First-principles data

With r2SCAN, we obtain for a (10-10)-oriented surface of Ce2Ni12P7 (space group P-6) an adsorption energy of F by r2SCAN of -2.464 eV.
With r2SCAN, we obtain for a (100)-oriented surface of Zr5O2 (space group C2/c) an adsorption energy of F by r2SCAN of -3.043 eV.